scandium(III) selenide (space group Immm) was studied in r2SCAN shifted to the HSE06 gap, where its refractive index at 589 nm (along a) equals 3.49, its refractive index at 589 nm (along b) equals 3.16 and its refractive index at 589 nm (along c) equals 3.27.
Mg17Al11Sn (space group Cm) was studied in r2SCAN meta-GGA, where its mean Bader charge (Mg) equals 1.35 e, its mean Bader charge (Al) equals -1.87 e and its mean Bader charge (Sn) equals -2.44 e.
Within r2SCAN meta-GGA, SrPd11Si (space group C2/m) is found to have a colour CIELAB (L*) of 81, a colour CIELAB (a*) of 1, a colour CIELAB (b*) of 3 and a colour CIELAB (C*) of 3.
Within r2SCAN meta-GGA, Ti2CrRh (space group P4/mmm) is found to have a nearest neighbours (Ti–Cr) of 2.63 Å and a nearest neighbours (Ti–Rh) of 2.68 Å.
BaPd3In (space group Imma) was studied in r2SCAN meta-GGA, where its mean interband ε2 from 800 to 2500 nm equals 23.
RbAg4Cu3F12 (space group Im-3) was studied in HSE06 hybrid DFT, where its calculated gap of one spin equals 3.76 eV.
Within r2SCAN+rVV10, Fr2KLuI6 (space group Fm-3m) is found to have an energy above hull of 29 meV/atom, a density of 4.92 g/cm³ and a formation energy with spin-orbit coupling of -1.641 eV/atom.
CaSc5Pd6 (space group Cmmm) was studied in r2SCAN meta-GGA, where its shear modulus equals 35.4 GPa, its Young's modulus equals 95.4 GPa, its Poisson ratio equals 0.35, its density equals 6.80 g/cm³, its hydrostatic bulk modulus equals 105 GPa and its universal anisotropy index equals 0.06.
Within r2SCAN meta-GGA, Rh2SnSb (space group Pmn21) is found to have a reflectance (450 nm) of 47 %, a reflectance (550 nm) of 52 %, a reflectance (633 nm) of 54 % and a reflectance (650 nm) of 54 %.
C2H4N3O4PZn (space group Pca21) was studied in HSE06 hybrid DFT, where its calculated band gap equals 6.83 eV.
LaMgGe (space group P4/nmm) was studied in r2SCAN meta-GGA, where its plasma frequency equals 2.04 eV, its rms Fermi velocity equals 3.64 ×10⁵ m/s, its resistivity times mean free path equals 46.3 ×10⁻¹⁶ Ω m², its lowest plasma frequency equals 1.96 eV, its highest plasma frequency equals 2.07 eV and its resistivity times mean free path along best axis equals 43.8 ×10⁻¹⁶ Ω m².
Within r2SCAN meta-GGA, Bi7ScTi6O24 (space group P1) is found to have a formation energy of -2.45 eV/atom.
Zr3Pd4 (space group R-3) was studied in r2SCAN meta-GGA, where its mean Bader basin volume (Zr) equals 13.8 Å³ and its mean Bader basin volume (Pd) equals 21.2 Å³.
HgN2Br2 (space group C2/m) was studied in r2SCAN+rVV10, where its electron density of states mass equals 1.6 m_e, its effective density of conduction states at 300 K equals 5.2e+19 per cm³, its distance to the next conduction band equals 1.83 eV, its hole mass equals 1.6 m_e, its hole density of states mass equals 5.1 m_e and its effective density of valence states at 300 K equals 2.9e+20 per cm³.
Within r2SCAN+rVV10, Rb2TlPuSe4 (space group P2/m) is found to have a field gradient Vzz (Tl) of 9.43 ×10²¹ V/m² and a field gradient's asymmetry (Tl) of 0.28.
NbV3O8 (space group Cm) was studied in r2SCAN+U, where its field gradient Vzz (Nb) equals -6.82 ×10²¹ V/m², its field gradient's asymmetry (Nb) equals 0.34, its quadrupole coupling size (Nb) equals 52.8 MHz and its highest NQR line (Nb) equals 8.71 MHz.
AgIrF5 (space group C2/c) was studied in HSE06 hybrid DFT, where its calculated band gap equals 1.96 eV.
CsH6I3 (space group P-1) was studied in r2SCAN+rVV10, where its mean Bader charge (Cs) equals 0.85 e, its mean Bader charge (H) equals 0.02 e and its mean Bader charge (I) equals -0.32 e.
Within r2SCAN+rVV10 shifted to the HSE06 gap, C19H20O (space group Cmc21) is found to have a refractive index at long wavelengths of 1.76, an electronic permittivity of 3.11, a refractive index at 589 nm of 1.82, a birefringence at long wavelengths of 0.201, a birefringence at 589 nm of 0.250 and a Abbe number of 18.
Within r2SCAN meta-GGA, HfFeAl (space group P-62m) is found to have a volume of 15.9 Å³/atom.
Within r2SCAN meta-GGA, CaYPd5As2 (space group P4/mmm) is found to have an electrons per atom (filled shells, As 4p) of 3.6 and a band centre from the Fermi level (filled shells, As 4p) of -4.75 eV.
Within r2SCAN meta-GGA, MgAu2F12 (space group C2/c) is found to have an elastic constant (C44) of 13.1 GPa, an elastic constant (C55) of 16.8 GPa, an elastic constant (C66) of 24.8 GPa, an elastic constant (C15) of 3.3 GPa, an elastic constant (C25) of -1.8 GPa and an elastic constant (C35) of 2.0 GPa.
Within r2SCAN meta-GGA, Fe13Ge2 (space group P-1) is found to have a log moment slope with log volume of 0.71 and a hydrostatic bulk modulus of 157 GPa.
Cs3Cd2Cl4F3 (space group Imm2) was studied in r2SCAN+rVV10, where its energy above hull equals 48 meV/atom, its cohesive energy equals 3.35 eV/atom and its density equals 4.37 g/cm³.
Within r2SCAN meta-GGA, FePd2Se2 (space group Ibam) is found to have a plasma frequency of 1.96 eV, a rms Fermi velocity of 2.29 ×10⁵ m/s, a resistivity times mean free path of 31.9 ×10⁻¹⁶ Ω m², a lowest plasma frequency of 1.90 eV, a highest plasma frequency of 1.99 eV and a resistivity times mean free path along best axis of 31.8 ×10⁻¹⁶ Ω m².
Within r2SCAN meta-GGA, Sr2ZnSbO6 (space group I4/m) is found to have a mean Bader basin volume (Sr) of 16.0 Å³, a mean Bader basin volume (Zn) of 7.9 Å³, a mean Bader basin volume (Sb) of 8.6 Å³ and a mean Bader basin volume (O) of 13.1 Å³.
Within r2SCAN+rVV10 shifted to the HSE06 gap, Tl2PtBr2Cl4 (space group I4/mmm) is found to have a calculated onset above band gap of 0.95 eV, an onset of direct absorption at 10 per μm of 3.35 eV, a direct absorption at 589 nm of 0.00 per μm and an efficiency of an ideal solar cell 0.5 μm thick by direct absorption of 6.4 %.
Within r2SCAN meta-GGA, CaLaO2(O2) (space group Cm) is found to have a mean Bader basin volume (Ca) of 12.6 Å³, a mean Bader basin volume (La) of 19.1 Å³ and a mean Bader basin volume (O) of 15.2 Å³.
CuMg14CoO16 (space group Pmmm) was studied in r2SCAN+U, where its gap slope with pressure equals -6.7 meV/GPa, its calculated gap slope with log volume equals 1.13 eV, its log moment slope with log volume equals 0.06 and its hydrostatic bulk modulus equals 169 GPa.
V3Zn2C (space group P4132) was studied in r2SCAN meta-GGA, where its quadrupole coupling size (Zn) equals 6.53 MHz, its highest NQR line (Zn) equals 1.96 MHz, its field gradient Vzz (C) equals -0.48 ×10²¹ V/m² and its field gradient's asymmetry (C) equals 0.00.
Within r2SCAN meta-GGA, Pd4Zn (space group Fdd2) is found to have a mean interband ε2 from 800 to 2500 nm of 50.
LiCu(SO4)(OH) (space group P21/m) was studied in r2SCAN+U, where its quadrupole coupling size (Cu) equals 88.0 MHz, its highest NQR line (Cu) equals 45.6 MHz, its field gradient Vzz (H) equals 4.15 ×10²¹ V/m², its field gradient's asymmetry (H) equals 0.01, its quadrupole coupling size (H) equals 0.286 MHz and its highest NQR line (H) equals 0.216 MHz.